C_O in the Ru(0001)/a-SiO₂/Ru(0001) stack with 1.1 excess O per nm², N = 10.5×10¹³ cm⁻², 1.1 Å from the electrode's outermost plane at interface 1, site with 1 Ru and 1 Si bonds by DFT-PBEsol (remark: one site in one model; the defect moves or rebonds away from this site) => number of Bader electrons that the electrode gains from the defect -0.02, Bader charge of the C atom -1.24 e
Hf site occupied by Al in a stack of amorphous HfO₂ between two TaN(001) contacts, interface #2, 8.9 Å from the electrode's outermost atomic layer, in amorphous HfO₂, CN = 6 (O), 8.0×10¹³/cm² by LAK (remark: one site in one model; the defect moves or rebonds away from this site) => number of Bader electrons that the electrode gains from the defect -0.04, Bader charge of the Al atom 2.59 e
interstitial O in a stack of monoclinic HfO₂(010) sandwiched between TiN(001) electrodes, inside the monoclinic HfO₂ film, 4.1 Å off the outer plane of electrode atoms at interface no. 1, 9.4×10¹³ defects per square centimeter by DFT-HSE06 (remark: one site in one model; includes another atom's leaving its site) => number of Bader electrons that the electrode gains from the defect -0.90, length of the O atom's shortest bond, to Hf 1.92 Å, Bader charge of the O atom -1.26 e
H_O in orthorhombic Hf₀.₅Zr₀.₅O₂ between TiN(111) electrodes with 5.6 extra O per nm², N = 6.3×10¹³ cm⁻², 1.2 Å from the electrode's outermost plane at interface 2, site with 3 Ti and 1 Zr bonds by LAK (remark: one site in one model) => number of Bader electrons that the electrode gains from the defect 0.33, Bader charge of the H atom -0.82 e
F on O's site in a stack of amorphous Al2O3 between TaN(001) electrodes with 4.8 more O per nm², 2.1 Å from the electrode's outer plane at interface 1, at a site bonded to 2 Al + 1 Ta, 8.0×10¹³ per cm² by DFT-r2SCAN (remark: one site in one model) => number of Bader electrons that the electrode gains from the defect 0.42, length of the F atom's shortest bond, to Al 1.91 Å, Bader charge of the F atom -0.89 e
single missing O atom in a stack of amorphous Al₂O₃ between two Pt(111) electrodes, interface #1, 3.2 Å from the electrode's outermost atomic layer, in amorphous Al₂O₃, CN = 3 (Al), 9.9×10¹³/cm² by LAK (remark: one site in one model; the defect moves or rebonds away from this site; run without spin) => number of Bader electrons that the electrode gains from the defect 1.29
B_i in the Mo(110)-electrode/amorphous Al₂O₃/Mo(110)-electrode stack with 6.2 nm⁻² of excess O, 1.2 Å from the outermost electrode layer at interface 1, areal density 8.9×10¹³ cm⁻² by DFT-HSE06 (remark: one site in one model) => number of Bader electrons that the electrode gains from the defect 0.30, Bader charge of the B atom 0.38 e
F_O in the Pt(111)/a-HfO₂/Pt(111) stack, N = 9.9×10¹³ cm⁻², 2.7 Å from the electrode's outermost plane at interface 1, site with 2 Hf and 1 Pt bonds by DFT-r2SCAN (remark: one site in one model) => number of Bader electrons that the electrode gains from the defect 0.44, length of the F atom's shortest bond, to Hf 2.08 Å, Bader charge of the F atom -0.79 e
La replacing Si in the Mo(110) / a-SiO₂ / Mo(110) stack with 1.8 O atoms per nm² in excess, interface #1, 3.9 Å from the electrode's outermost atomic layer, in amorphous SiO₂, CN = 4 (O), 8.9×10¹³/cm² by DFT-r2SCAN (remark: one site in one model; the defect moves or rebonds away from this site) => number of Bader electrons that the electrode gains from the defect -0.42, length of the La atom's shortest bond, to O 2.2 Å, Bader charge of the La atom 2.20 e
O vacancy in a sandwich of amorphous ZrO₂ between TiN(001) electrodes, interface #1, 6.0 Å from the electrode's outermost atomic layer, in amorphous ZrO₂, CN = 3 (Zr), 8.6×10¹³/cm² by DFT-r2SCAN (remark: one site in one model; only metastable here) => number of Bader electrons that the electrode gains from the defect 0.65, shortest distance across the vacancy, Zr-Zr 3.72 Å
O site occupied by Cl in a stack of amorphous HfO₂ between two Ti₃AlC(001) contacts, N = 7.2×10¹³ cm⁻², 1.9 Å from the electrode's outermost plane at interface 1, site with 1 Al and 2 Hf bonds by DFT-HSE06 (remark: one site in one model; run without spin) => number of Bader electrons that the electrode gains from the defect 0.21, Bader charge of the Cl atom -0.90 e
Mg_Al in the Ru(0001)/a-Al₂O₃/Ru(0001) stack, N = 10.5×10¹³ cm⁻², 2.4 Å from the electrode's outermost plane at interface 1, site with 3 O and 2 Ru bonds by DFT-PBEsol (remark: one site in one model) => number of Bader electrons that the electrode gains from the defect -0.32, Bader charge of the Mg atom 1.66 e
nitrogen substituted for oxygen in a stack of orthorhombic Hf₀.₅Zr₀.₅O₂ sandwiched between tungsten (001) electrodes, N = 7.5×10¹³ cm⁻², 1.8 Å from the electrode's outermost plane at interface 2, site with 1 W and 2 Zr bonds by DFT-HSE06 (remark: one site in one model) => number of Bader electrons that the electrode gains from the defect -0.22, Bader charge of the N atom -1.57 e
interstitial F in a stack of amorphous HfO2 between W(110) electrodes with 6.2 more O per nm², 2.2 Å from the electrode's outer plane at interface 1, 8.8×10¹³ per cm² by DFT-PBEsol (remark: one site in one model) => number of Bader electrons that the electrode gains from the defect -0.48, Bader charge of the F atom -0.75 e